DFT results

Calculations on Au₂CuGe₃ (P3̄m1, No. 164) with PW91 yield a calculated VBM–CBM gap of 0.00 eV.

With HSE06@PBE, we obtain for LiBiSe₂ (P4mm, No. 99) a calculated VBM–CBM gap of 0.53 eV.